DFT results

Formula; System; Theory; Remark; Result
bilayer of BiTeBr (Te-Bi-Br from the bottom) on BiTeBr (Br-Bi-Te from the bottom) in AcB CaB stacking; stacking sequence read from the bottom up, capital letters denote anions; rev-vdW-DF2; not checked against measurements; "electrostatic potential step Δφ across the slab (vacuum above minus below) -45.1 mV; interlayer shear phonon frequency with the layers treated as rigid 13.9 cm^-1; interlayer breathing frequency ω_LB in the rigid-layer model 23.2 cm^-1; site-averaged interlayer electrostatic potential difference φ_upper − φ_lower -45.4 mV"
double-layer MoSSe with AbA BcB stacking order and S-terminated outer surfaces (planes S, Mo, Se, Se, Mo, S); biaxially strained by -4%, stacking written from the bottom layer up, anion sites capitalized; rev-vdW-DF2; not checked against measurements; "electrostatic potential step Δφ across the slab (vacuum above minus below) -22.9 mV; interlayer shear phonon frequency with the layers treated as rigid 17.4 cm^-1; interlayer breathing frequency ω_LB in the rigid-layer model 31.4 cm^-1; energy difference between the two topmost valence bands at K 29 meV; site-averaged interlayer electrostatic potential difference φ_upper − φ_lower -19.4 mV"
PtSSe/ZrS2 heterobilayer (top/bottom) in AbC/CaB stacking, upper layer S-Pt-Se bottom to top; registry given bottom first, anions in caps, strained to a shared lattice constant a; optB86b-vdW; not checked against measurements; electrostatic potential step Δφ across the slab (vacuum above minus below) 835.7 mV
PtSSe-on-HfS2 bilayer, AbC AbC stacked, with the PtSSe layer ordered Se-Pt-S upward; registry given bottom first, anions in caps, strained to a shared lattice constant a; HSE06-D3(BJ) on r²SCAN+rVV10 geometries; not checked against measurements; electrostatic potential step Δφ across the slab (vacuum above minus below) -820.3 mV